Calculated properties

Ti4CoPd (P4/mmm) was studied in r2SCAN+rVV10, where its bulk elastic modulus equals 150 GPa.

the (110) MnFe6Co5 surface (Cmmm) was studied in r2SCAN, where its γ_surf equals 2.63 J m-2.